DFT results

According to r²SCAN, the (11-20) surface of MgZn3O4 in R3m (6.4 Å film) has an ionization potential of 5.84 eV.